{"compound": "unsupported 6-cation-layer HfO2 (-111) slab cleaved from the monoclinic P21/c phase", "system": "with 2 H2O taken up on each face, doped with 1 La for Hf and 1 interstitial H per 44 Å² cell, dopants in the second cation layer", "method": "LDA on r2SCAN+rVV10 geometries", "remark": "not checked against measurements", "dopant formation energy with H2O and hexagonal La2O3 as sources and monoclinic HfO2 as sink [eV per La]": 0.498}